With PBE, we obtain for PbSi11 (P3m1, No. 156) a volume of 22 Å³ per atom.